compound, system, method, clamped-ion piezoelectric stress constant e33 [C/m²], internal-strain part of the piezoelectric stress constant e33 [C/m²], clamped-ion elastic stiffness constant c33 [GPa]
"nickel-doped Hf0.5Zr0.5O2 in the polar Pca2_1 phase, Ni on 6.25% of cation sites with compensating V_O on 3.12% of O sites", "zero stress, single Hf15Zr15Ni2O62 SQS, single domain, axis 1 ∥ long axis, axis 3 ∥ P (fluorite reference)", r2SCAN+rVV10, 0.55, -1.40, 437
wurtzite GaN doped with 8.33% B on the cation sites, "single-domain, fully relaxed Ga44B4N48 supercell, one special quasi-random structure", r2SCAN+rVV10, -0.87, 1.46, 489
noncentrosymmetric orthorhombic Pca2₁ polymorph of ZrO2, "(011)-oriented film, ε = -3% (biaxial), monodomain, x1 along the long cell axis, x3 along P referenced to fluorite", r2SCAN+rVV10, 0.68, -2.91, 456
wurtzite GaN doped with 25% La on the cation sites, "single-domain, fully relaxed Ga36La12N48 supercell, one special quasi-random structure", r2SCAN+rVV10, -0.98, 2.00, 337
"yttrium-doped ZrO2 in the polar Pca2_1 phase, Y on 6.25% of cation sites with compensating V_O on 1.56% of O sites", "single-domain (111) epitaxial film at +2% in-plane biaxial strain, single Zr30Y2O63 SQS, 1 ∥ long axis, 3 ∥ polarization defined relative to the fluorite phase", r2SCAN+rVV10, 0.57, -2.01, 404
wurtzite Al0.67Sc0.33N doped with 8.33% Ga on the cation sites, "(0001) film, εxx = εyy = +2%, single SQS cell (Al28Sc16Ga4N48), single ferroelectric domain", r2SCAN+rVV10, -0.40, 3.62, 339
"calcium-doped HfO2 in the polar Pca2_1 phase, Ca on 6.25% of cation sites with compensating V_O on 3.12% of O sites", "single-domain (111) epitaxial film at 0% in-plane biaxial strain, single Hf30Ca2O62 SQS, 1 ∥ long axis, 3 ∥ polarization defined relative to the fluorite phase", r2SCAN+rVV10, 0.53, -1.68, 432
wurtzite GaN with Mg on 16.7% of the cation sites and Zr on 16.7% of the cation sites, "stress-free, one quasi-random Ga32Mg8Zr8N48 cell, single domain", r2SCAN+rVV10, -0.80, 2.63, 380
wurtzite Ga0.75Sc0.25N with In on 8.33% of the cation sites, "stress-free, one quasi-random Ga32Sc12In4N48 cell, single domain", r2SCAN+rVV10, -0.87, 2.41, 372
wurtzite ZnO doped with 50% Mg on the cation sites, "(0001) film, εxx = εyy = +2%, single SQS cell (Zn24Mg24O48), single ferroelectric domain", r2SCAN+rVV10, -0.30, 2.38, 252
wurtzite Al0.75Sc0.25N:O with 12.5% anion-site substitution and 4.17% of cation sites vacant for charge compensation, "single-domain, fully relaxed Al34Sc12N42O6 supercell, one special quasi-random structure", r2SCAN+rVV10, -0.45, 2.46, 380
wurtzite AlN with 8.33% Ca and 8.33% Ti on the cation sublattice, "(0001) film, εxx = εyy = +3%, single SQS cell (Al40Ca4Ti4N48), single ferroelectric domain", r2SCAN+rVV10, -0.33, 2.80, 375